Within HISS+SOC, AlBNP (Pmm2) is found to have a computed electronic band gap of 0.00 eV.
C3Si2Ti (P3m1) (at 15 GPa) was studied in M06-2X, where its computed electronic band gap equals 3.88 eV.
CoGa2Ni (P4/mmm) was studied in r2SCAN meta-GGA, where its heat of formation equals -0.30 eV/atom.
Mo4Nb3Ta2 (P-3m1) was studied in MACE-MPA-0 (machine-learned potential) (remark: without LO-TO splitting), where its highest optical phonon frequency at Γ equals 229 cm⁻¹.